We ran r2SCAN+rVV10 on a P atom (bonded to 4 W of the surface) of reacted PCl3 (split into P (on W) and 3 × Cl (on W)) on bare W(110) (coverage 0.88 per nm²) (remark: other products may be lower) and found that its shortest P–W bond length to the surface is 2.39 angstrom, its longest P–W bond length to the surface is 2.78 angstrom and its z coordinate relative to the highest non-hydrogen atom of the slab without adsorbate is 1.7 angstrom.